{"formula": "InTi4N5", "sg": "P-31m", "case": "neutral In vacancy, In-rich", "xc": "r²SCAN", "formation energy [eV]": 0.52}
{"formula": "CsNaBiS2", "sg": "Pc, no. 7", "case": "neutral bismuth-site vacancy (V(Bi)), Bi-rich", "xc": "r²SCAN+rVV10", "formation energy [eV]": 0.73}
{"formula": "RhPdIn2", "sg": "Fm-3m, no. 225", "case": "neutral palladium-site vacancy (V(Pd)), Pd-rich", "xc": "r²SCAN", "formation energy [eV]": 0.58}
{"formula": "CaAgN", "sg": "I4/mmm, no. 139", "case": "neutral nitrogen-site vacancy (V(N)), N-rich", "xc": "r²SCAN", "formation energy [eV]": 0.81}
{"formula": "Sr15B4N14", "sg": "P4, no. 75", "case": "neutral nitrogen-site vacancy (V(N)), N-rich", "xc": "r²SCAN", "formation energy [eV]": 0.42}
{"formula": "ZnHf3N2", "sg": "P63/mmc, no. 194", "case": "neutral zinc-site vacancy (V(Zn)), Zn-rich", "xc": "r²SCAN", "formation energy [eV]": 2.20}
{"formula": "Ti3GeN", "sg": "Cmcm, no. 63", "case": "neutral nitrogen-site vacancy (V(N)), N-rich", "xc": "r²SCAN", "formation energy [eV]": 4.67}
{"formula": "BaZrGe3O9", "sg": "P-6c2", "case": "neutral O vacancy, O-rich", "xc": "r²SCAN", "formation energy [eV]": 3.53}
{"formula": "Ag3HgRu4O12", "sg": "C2/m, no. 12", "case": "neutral oxygen-site vacancy (V(O)), O-rich", "xc": "r²SCAN", "formation energy [eV]": 2.25}
{"formula": "tetragonal BaO2", "sg": "I4/mmm, no. 139", "case": "neutral oxygen-site vacancy (V(O)), O-rich", "xc": "r²SCAN+rVV10", "formation energy [eV]": 0.93}
{"formula": "Dy2Ru2GaSi3", "sg": "P21/m, no. 11", "case": "neutral dysprosium-site vacancy (V(Dy)), Dy-rich", "xc": "r²SCAN", "formation energy [eV]": 4.53}
{"formula": "Ru4Ta5O18", "sg": "P42/mnm, no. 136", "case": "neutral oxygen-site vacancy (V(O)), O-rich", "xc": "r²SCAN", "formation energy [eV]": 4.50}
{"formula": "YBiO3", "sg": "R3c, no. 161", "case": "neutral oxygen-site vacancy (V(O)), O-rich", "xc": "r²SCAN", "formation energy [eV]": 4.66}
{"formula": "wolframite InTaO4", "case": "neutral oxygen-site vacancy (V(O)), O-rich", "xc": "HSE06", "formation energy [eV]": 4.87}
{"formula": "KCaAu2As2", "sg": "P-3m1, no. 164", "case": "neutral calcium-site vacancy (V(Ca)), Ca-rich", "xc": "r²SCAN", "formation energy [eV]": 4.55}
{"formula": "Sr4Ir6O19", "sg": "I23, no. 197", "case": "neutral oxygen-site vacancy (V(O)), O-rich", "xc": "r²SCAN", "formation energy [eV]": 1.06}
{"formula": "ScMo2N4", "sg": "Pnnm", "case": "neutral N vacancy, N-rich", "xc": "r²SCAN", "formation energy [eV]": 1.08}
{"formula": "Ca3Sn2Te4", "sg": "R-3m, no. 166", "case": "neutral calcium-site vacancy (V(Ca)), Ca-rich", "xc": "r²SCAN", "formation energy [eV]": 5.03}
{"formula": "NiPd3Si4", "sg": "Pm, no. 6", "case": "neutral palladium-site vacancy (V(Pd)), Pd-rich", "xc": "r²SCAN", "formation energy [eV]": 1.98}
{"formula": "ordered MgSiAs0.5P1.5", "sg": "C2, no. 5", "case": "neutral magnesium-site vacancy (V(Mg)), Mg-rich", "xc": "r²SCAN", "formation energy [eV]": 4.13}
{"formula": "KAcTe2", "sg": "Fd-3m, no. 227", "case": "neutral tellurium-site vacancy (V(Te)), Te-rich", "xc": "r²SCAN+rVV10", "formation energy [eV]": 4.44}
{"formula": "Hf6ON2", "sg": "P-31m, no. 162", "case": "neutral nitrogen-site vacancy (V(N)), N-rich", "xc": "r²SCAN", "formation energy [eV]": 3.48}
{"formula": "Gd12Al12O35", "sg": "Pm", "case": "neutral Gd vacancy, Gd-rich", "xc": "r²SCAN", "formation energy [eV]": 3.39}
{"formula": "Li2Mg2Hf3N6", "sg": "R-3m, no. 166", "case": "neutral nitrogen-site vacancy (V(N)), N-rich", "xc": "r²SCAN", "formation energy [eV]": 4.25}
{"formula": "Li4BeO3", "sg": "P-1, no. 2", "case": "neutral beryllium-site vacancy (V(Be)), Be-rich", "xc": "r²SCAN", "formation energy [eV]": 7.98}
{"formula": "Ra3GaN3", "sg": "Pnma, no. 62", "case": "neutral nitrogen-site vacancy (V(N)), N-rich", "xc": "r²SCAN", "formation energy [eV]": 0.45}
{"formula": "Na4CuAgSb2", "sg": "Pmma, no. 51", "case": "neutral silver-site vacancy (V(Ag)), Ag-rich", "xc": "r²SCAN+rVV10", "formation energy [eV]": 0.99}
{"formula": "Y3Si6N11", "sg": "P4bm, no. 100", "case": "neutral nitrogen-site vacancy (V(N)), N-rich", "xc": "r²SCAN", "formation energy [eV]": 4.93}
{"formula": "MgZrN2", "sg": "R3m, no. 160", "case": "neutral nitrogen-site vacancy (V(N)), N-rich", "xc": "r²SCAN", "formation energy [eV]": 3.03}
{"formula": "Ni2Th7O12", "sg": "P-3m1, no. 164", "case": "neutral oxygen-site vacancy (V(O)), O-rich", "xc": "r²SCAN", "formation energy [eV]": 6.33}
{"formula": "Fe2VAl", "sg": "I4/mmm, no. 139", "case": "neutral iron-site vacancy (v(Fe)), Fe-rich", "xc": "r²SCAN", "formation energy [eV]": 1.86}
{"formula": "ordered In0.8Al0.2N", "sg": "P21, no. 4", "case": "neutral nitrogen-site vacancy (V(N)), N-rich", "xc": "r²SCAN", "formation energy [eV]": 0.95}